First-principles data

[PBE] 2H-silicon carbide (space group P6_3mc): relative energy vs. the Pm polymorph = -838.3 meV atom⁻¹
[rSCAN] 3C-germanium carbide (remark: doubtful: it includes the strain energy of another functional's geometry): relative energy vs. the Pm polymorph = -461.3 meV atom⁻¹